Computed values

Formula  Space group  Method  Result
orthorhombic Pt3Ge  Cmcm  r2SCAN  ħω_p 3.74 eV; rms Fermi velocity ⟨v_F²⟩^(1/2) 4.37 ×10⁵ m/s; product of resistivity and mean free path 17.3 ×10⁻¹⁶ Ω m²; smallest intraband plasma frequency 3.21 eV; max. plasma freq. 4.49 eV; ρ × λ (best axis) 12.9 ×10⁻¹⁶ Ω m²
cubic NbRb2Cl6  Fm-3m  r2SCAN+rVV10  DOS effective mass m_d* of the conduction band 2.6 m_e; 300 K effective density of conduction-band states N_C 1.1e+20 cm^-3; energy offset of the next same-spin conduction band 0.00 eV; energy separation to the opposite-spin conduction band minimum 0.46 eV; hole effective mass m_p* 5.9 m_e; hole density-of-states effective mass 8.4 m_e
orthorhombic Li2CsBrCl2  Cmcm  r2SCAN+rVV10  principal component of the electric field gradient at the cesium site -4.03 ×10²¹ V/m²; electric field gradient asymmetry η at the cesium nucleus 0.20; absolute value of eQV_zz/h at the cesium nucleus 0.334 MHz; highest zero-field quadrupole resonance frequency of the Cs nuclei 0.071 MHz; principal component of the electric field gradient at the lithium site -0.104 ×10²¹ V/m²; electric field gradient asymmetry η at the lithium nucleus 0.85
CrVO4-type TiPO4  Cmcm  r2SCAN+U  electron effective mass along b 3.7 m_e; electron effective mass along a 4.6 m_e; conduction-band effective mass along c 7.3 m_e
monoclinic Ca2B5  C2/c  r2SCAN  46 component of the elastic stiffness tensor in Voigt notation -30.8 GPa
Ti2PtZn2  I4/mmm  r2SCAN  absolute value of eQV_zz/h at the zinc nucleus 4.57 MHz; highest zero-field quadrupole resonance frequency of the Zn nuclei 1.37 MHz
MnFeCuGe2  Pmma  r2SCAN  formation energy from the elements -0.02 eV atom⁻¹
orthorhombic Cu4Y3Ge2Si2  Immm  r2SCAN  C_abs/V of a small sphere in water (400–700 nm) 12 μm²/μm³; C_abs/V of a small sphere in water (700–1350 nm) 4.9 μm²/μm³
monoclinic La6As2P3S  C2/m  r2SCAN+rVV10  density of states at the Fermi level 0.20 per eV per atom
orthorhombic BiCaBaSbO6  P222  r2SCAN  ρ_calc 6.75 g/cc
trigonal Ca2BaP2  P-3m1  HSE06  calculated band gap 2.16 eV
monoclinic Tc3Np2Ge4  P2_1/c  r2SCAN  ⟨V_Bader⟩(Np) 20.1 Å^3; ⟨V_Bader⟩(Tc) 17.4 Å^3; ⟨V_Bader⟩(Ge) 17.2 Å^3